Simulation summary

tetragonal Ir2VTa in P4/mmm by r2SCAN meta-GGA → volume-specific absorption cross-section σ_abs/V of a small sphere in H₂O (400–700 nm) 8.1 μm²/μm³, volume-specific absorption cross-section σ_abs/V of a small sphere in H₂O (700–1350 nm) 5.1 μm²/μm³
tetragonal MnZn4Te5 in I-4 by r²SCAN+rVV10 → second-order elastic constant C16 7.2 GPa